Calculated properties

According to SevenNet-l3i5 (machine-learned potential), LaTi2Ir3 (space group P4/mmm) has an elastic stiffness coefficient c44 of 20.06 GPa, a Hill-averaged Poisson ratio of 0.423, a longitudinal sound speed in the polycrystalline material of 3.971 km s⁻¹, a v_t (polycrystal) of 1.448 km s⁻¹ and an elastic Debye temperature θ_D of 188.1 K.
According to PET-MAD-S 1.6 (machine-learned potential), Zn5S4Te (space group R3m) has an elastic stiffness coefficient c44 of 27.73 GPa, a Hill-averaged Poisson ratio of 0.296, a longitudinal sound speed in the polycrystalline material of 4.913 km s⁻¹, a v_t (polycrystal) of 2.643 km s⁻¹ and an elastic Debye temperature θ_D of 317.2 K.
According to DFT-r2SCAN, Sr2Na2NiO2Se2 (space group I4/mmm) (remark: doubtful) has an elastic stiffness coefficient c44 of 36.15 GPa, a Hill-averaged Poisson ratio of 0.243, a longitudinal sound speed in the polycrystalline material of 4.916 km s⁻¹, a v_t (polycrystal) of 2.865 km s⁻¹ and an elastic Debye temperature θ_D of 354.3 K.
At the PET-OMAD-S (machine-learned potential) level, BaN2 (barium diazenide) (space group I4/mmm) shows an elastic stiffness coefficient c44 of 5.68 GPa and a Hill-averaged Poisson ratio of 0.352.
According to DFT-PBEsol, Ta2NbRu (space group Fm-3m) has an elastic stiffness coefficient c44 of 85.22 GPa, a Hill-averaged Poisson ratio of 0.316, a longitudinal sound speed in the polycrystalline material of 5.132 km s⁻¹, a v_t (polycrystal) of 2.660 km s⁻¹ and an elastic Debye temperature θ_D of 349.9 K.
According to DFT-PBEsol, Sr2AuCuAs2 (space group P-6m2) has an elastic stiffness coefficient c44 of 33.16 GPa, a Hill-averaged Poisson ratio of 0.256, a longitudinal sound speed in the polycrystalline material of 3.998 km s⁻¹, a v_t (polycrystal) of 2.291 km s⁻¹ and an elastic Debye temperature θ_D of 266.4 K.
According to MACE-MPA-0 (machine-learned potential), W2Mo3C5 (space group P-6m2) has an elastic stiffness coefficient c44 of 151.6 GPa, a Hill-averaged Poisson ratio of 0.303, a longitudinal sound speed in the polycrystalline material of 7.581 km s⁻¹, a v_t (polycrystal) of 4.029 km s⁻¹ and an elastic Debye temperature θ_D of 616.8 K.
At the PET-OMat-S (machine-learned potential) level, TaCu2Al (space group P4/mmm) shows an elastic stiffness coefficient c44 of 120.1 GPa, a Hill-averaged Poisson ratio of 0.314, a longitudinal sound speed in the polycrystalline material of 4.889 km s⁻¹, a v_t (polycrystal) of 2.548 km s⁻¹ and an elastic Debye temperature θ_D of 352.1 K.
At the MACE-MPA-0 (machine-learned potential) level, BaMg2Pt (space group R3m) shows an elastic stiffness coefficient c44 of 15.81 GPa, a Hill-averaged Poisson ratio of 0.308, a longitudinal sound speed in the polycrystalline material of 3.270 km s⁻¹, a v_t (polycrystal) of 1.722 km s⁻¹ and an elastic Debye temperature θ_D of 187.2 K.
At the DFT-r2SCAN level, Nb2Fe3Co (space group R-3m) (remark: doubtful) shows an elastic stiffness coefficient c44 of 89.81 GPa, a Hill-averaged Poisson ratio of 0.281, a longitudinal sound speed in the polycrystalline material of 5.957 km s⁻¹, a v_t (polycrystal) of 3.288 km s⁻¹ and an elastic Debye temperature θ_D of 456.7 K.
According to DFT-PBEsol, LaYGaZn (space group F-43m) has an elastic stiffness coefficient c44 of 45.75 GPa, an unscreened plasma energy averaged over polarisation directions of 3.162 eV, a product of resistivity and electron mean free path, averaged over directions of 18.97 10⁻¹⁶ Ω m², a Hill-averaged Poisson ratio of 0.271, a longitudinal sound speed in the polycrystalline material of 4.098 km s⁻¹ and a v_t (polycrystal) of 2.297 km s⁻¹.
At the PET-OMAD-S (machine-learned potential) level, Zr2Nb4C3 (space group P-3m1) shows an elastic stiffness coefficient c44 of 31.66 GPa, a Hill-averaged Poisson ratio of 0.344, a longitudinal sound speed in the polycrystalline material of 5.663 km s⁻¹, a v_t (polycrystal) of 2.762 km s⁻¹ and an elastic Debye temperature θ_D of 377.2 K.
According to SevenNet-l3i5 (machine-learned potential), SrCaOTe (space group P63mc) has an elastic stiffness coefficient c44 of 18.16 GPa, a Hill-averaged Poisson ratio of 0.341, a longitudinal sound speed in the polycrystalline material of 3.945 km s⁻¹, a v_t (polycrystal) of 1.940 km s⁻¹ and an elastic Debye temperature θ_D of 211.4 K.
At the PET-OMat-S (machine-learned potential) level, CaMg2P2 (space group P-3m1) shows an elastic stiffness coefficient c44 of 43.42 GPa, a Hill-averaged Poisson ratio of 0.212, a longitudinal sound speed in the polycrystalline material of 6.934 km s⁻¹, a v_t (polycrystal) of 4.194 km s⁻¹ and an elastic Debye temperature θ_D of 494.1 K.
At the MACE-MPA-0 (machine-learned potential) level, Hf3ScAg4 (space group I4mm) shows an elastic stiffness coefficient c44 of 76.80 GPa, a Hill-averaged Poisson ratio of 0.309, a longitudinal sound speed in the polycrystalline material of 4.056 km s⁻¹, a v_t (polycrystal) of 2.131 km s⁻¹ and an elastic Debye temperature θ_D of 263.4 K.
At the SOGGA11 level, RuRhCdSn (space group F-43m) shows an elastic stiffness coefficient c44 of 73.46 GPa, a Hill-averaged Poisson ratio of 0.311, a longitudinal sound speed in the polycrystalline material of 4.725 km s⁻¹, a v_t (polycrystal) of 2.472 km s⁻¹ and an elastic Debye temperature θ_D of 320.9 K.